Computed values

Within HSE06 on r2SCAN geometries, an O atom (bonded to 3 In and 1 Ga; 3.31 Å from the defect) at interstitial H (charge +1; as a hydroxyl; nearest metals In at 2.4 Å, In at 2.6 Å, Ga at 2.9 Å, Ga at 3.0 Å and Zn at 3.2 Å) in InGaZnO<sub>4</sub> in a low-density amorphous state at 5.24 g/cm³ (remark: such values missed their lab check; a learned potential made the glass; the sign means little, as η is near 1) is found to have a ¹⁷O quadrupolar coupling constant C_Q of 2.85 MHz.